{"formula": "ligand exchange [Zr(OH)4(H2O)2] + C4H6O5 → [Zr(C4H4O5)(OH)2(H2O)2] + 2 H2O in water", "case": "ligand, in any protonation state: L-malate", "xc": "LC-ωPBE-D3(BJ)/SMD//B3LYP-D4 with no outer waters", "remark": "not checked against measurements, and ωB97M-V/SMD's mean absolute error on binding constants is 9.3 log units", "log Keq at 25 °C": 10.7}
{"formula": "aqueous equilibrium [WO3(OH)]⁻ + C9H7NO ⇌ [WO2(C9H6NO)(OH)2]⁻", "case": "ligand, in any protonation state: 8-hydroxyquinolinate", "xc": "LC-ωPBE-D3(BJ)/SMD//B3LYP-D4 with no outer waters", "remark": "not checked against measurements, and ωB97M-V/SMD's mean absolute error on binding constants is 9.3 log units", "log Keq at 25 °C": 3.9}